Simulation summary

We ran r2SCAN+rVV10 on a shorted capacitor of tetragonal (P42/nmc) ZrO2 (100) between RuAl(110) electrodes (8 cation planes thick, clamped to the polar phase's lattice, pseudocubic indices, fourfold axis in the plane along the polar phase's long axis, CsCl-type RuAl strained to fit the film, abrupt single-domain model) (remark: not checked against measurements) and found that its polarization along the film normal for the mid-film structure at zero electric field, with respect to cubic fluorite is 0.7 μC/cm², its mid-film electric displacement is 0.7 μC/cm² and its out-of-plane lattice strain in the center of the film relative to bulk under the same in-plane strain is 0.1 %.
When a shorted capacitor of wurtzite Al0.67Sc0.33N (0001) on Pt(111) and under Au(111) (8 cation planes thick, ordered alloy with zigzag chains of the rarer cation, fcc Pt and fcc Au strained to fit the film, abrupt single-domain model, polarized toward the top interface) is calculated with r2SCAN+rVV10 (remark: not checked against measurements), the normal component of the zero-field polarization for the geometry of the film's central layers, measured from the centrosymmetric layered hexagonal structure is 103.4 μC/cm², the mid-film electric displacement is 102.5 μC/cm², the out-of-plane lattice strain in the center of the film relative to bulk under the same in-plane strain is -0.4 % and the avg. out-of-plane polar cation–anion offset (bulk) is 0.50 Å.
We ran r2SCAN+rVV10 on a short-circuited Ru(0001)/wurtzite Al₀.₆₇Sc₀.₃₃N(0001)/Ru(0001) capacitor (8 cation planes thick, ordered alloy with zigzag chains of the rarer cation, hcp Ru strained to fit the film, abrupt single-domain model, with 1/3 N removed for each outermost cation at its top interface, polarized away from the top interface) (remark: not checked against measurements) and found that its normal component of the zero-field polarization for the geometry of the film's central layers, measured from the centrosymmetric layered hexagonal structure is 109.2 μC/cm², its mid-film electric displacement is 110.4 μC/cm², its out-of-plane lattice strain in the center of the film relative to bulk under the same in-plane strain is 0.5 % and its avg. out-of-plane polar cation–anion offset (bulk) is 0.50 Å.